Crystal	Space group	Functional	Static permittivity
HgCdBe2Se4	I-4, tetragonal	PBEsol	12